Computed values

Calculations on LiRuIn2 (space group Fm-3m, cubic) with r²SCAN yield a width of the hyperbolic energy window of 0.00 eV, a CIELAB chroma C*ab of 4, a lightness in CIE L*a*b* colour space of 78, a red–green coordinate a* of 4, a b* component in CIE L*a*b* color space of 2 and a smallest principal value of ħω_p of 6.13 eV. With r²SCAN, we obtain for Y4GaN3 (space group P6_3/mmc, hexagonal) a width of the hyperbolic energy window of 0.55 eV, a CIELAB chroma C*ab of 7, a lightness in CIE L*a*b* colour space of 61, a red–green coordinate a* of 7, a b* component in CIE L*a*b* color space of 3 and a smallest principal value of ħω_p of 0.90 eV. Calculations on RuNbO4 (space group I4_1md, tetragonal) with r²SCAN yield a width of the hyperbolic energy window of 0.00 eV, a CIELAB chroma C*ab of 2, a lightness in CIE L*a*b* colour space of 62, a red–green coordinate a* of 2, a b* component in CIE L*a*b* color space of -1 and a solar absorptance αs (flat surface) of 70 %. Calculations on Ti5C4N (space group R-3m, rhombohedral) with r²SCAN+rVV10 yield a width of the hyperbolic energy window of 0.00 eV, a CIELAB chroma C*ab of 2, a lightness in CIE L*a*b* colour space of 74, a red–green coordinate a* of -1, a b* component in CIE L*a*b* color space of 1 and a smallest principal value of ħω_p of 3.73 eV. Calculations on VIr5 (space group Cmmm, orthorhombic) with r²SCAN yield a width of the hyperbolic energy window of 0.00 eV, a CIELAB chroma C*ab of 1, a lightness in CIE L*a*b* colour space of 87.1, a red–green coordinate a* of 1, a b* component in CIE L*a*b* color space of -1 and a smallest principal value of ħω_p of 4.58 eV. Calculations on Ca3GeN (space group Pm-3m) with r²SCAN yield a width of the hyperbolic energy window of 0.00 eV, a CIELAB chroma C*ab of 18, a lightness in CIE L*a*b* colour space of 46, a red–green coordinate a* of -5, a b* component in CIE L*a*b* color space of -17 and a smallest principal value of ħω_p of 2.92 eV. Calculations on Sc5Sb4S (space group R-3m, rhombohedral) with r²SCAN+rVV10 yield a width of the hyperbolic energy window of 0.08 eV, a CIELAB chroma C*ab of 3, a lightness in CIE L*a*b* colour space of 71.6, a red–green coordinate a* of -1, a b* component in CIE L*a*b* color space of 2 and a smallest principal value of ħω_p of 1.76 eV. Calculations on rock-salt ZrC (space group Fm-3m, cubic) with r²SCAN yield a width of the hyperbolic energy window of 0.00 eV, a CIELAB chroma C*ab of 5, a lightness in CIE L*a*b* colour space of 72, a red–green coordinate a* of 1, a b* component in CIE L*a*b* color space of 4.7 and a smallest principal value of ħω_p of 3.25 eV. With r²SCAN, we obtain for Cu7Ga (space group Fm-3m, cubic) a width of the hyperbolic energy window of 0.00 eV, a CIELAB chroma C*ab of 14, a lightness in CIE L*a*b* colour space of 85, a red–green coordinate a* of 2, a b* component in CIE L*a*b* color space of 13 and a smallest principal value of ħω_p of 7.77 eV. Calculations on ZrTa3N6 (space group P2_1/m, monoclinic) with r²SCAN yield a width of the hyperbolic energy window of 0.00 eV, a CIELAB chroma C*ab of 7, a lightness in CIE L*a*b* colour space of 63, a red–green coordinate a* of -1, a b* component in CIE L*a*b* color space of -7 and a smallest principal value of ħω_p of 1.30 eV. Calculations on MnNi4 (space group I4/m, tetragonal) with r²SCAN yield a width of the hyperbolic energy window of 0.00 eV, a CIELAB chroma C*ab of 4, a lightness in CIE L*a*b* colour space of 84, a red–green coordinate a* of 0.00, a b* component in CIE L*a*b* color space of 4 and a smallest principal value of ħω_p of 5.53 eV. With r²SCAN, we obtain for Zr5Al3C (space group P63/mcm) a width of the hyperbolic energy window of 0.00 eV, a CIELAB chroma C*ab of 0.0, a lightness in CIE L*a*b* colour space of 77, a red–green coordinate a* of 0.00, a b* component in CIE L*a*b* color space of 0.0 and a smallest principal value of ħω_p of 2.04 eV.